## Bi2ScAlO6 (P4/mmm), at 6 GPa
DFT (PBEsol) results
volume: 11.5 Å³/atom

## CrW2O9 (Cmmm, No. 65)
DFT (PBE) results
formation energy: -1.82 eV/atom

## V2NbSi6 (C222, No. 21)
revTPSS results
density of states within about 0.2 eV of the Fermi level: 0.505 states/eV per atom

## BiTaK2O6 (P4/mmm, No. 123)
revTPSS results
calculated band gap: 0.00 eV